Simulation summary

SCAN run on ω-Ti finished: electronic density of states near the Fermi level (within about 0.4 eV) = 1.046 states/eV per atom
hybrid DFT (HSE06) run on YPt6B2 [P6/mmm, no. 191] finished: electronic density of states near the Fermi level (within about 0.2 eV) = 0.226 states/eV per atom
hybrid DFT (HSE06) run on YLaAl4 [F-43m, no. 216] (remark: without LO-TO splitting) finished: highest Γ-point phonon frequency = 354 cm-1
DFT-PBEsol run on Sn3Si6C [Imm2, no. 44] finished: formation energy = 0.35 eV/atom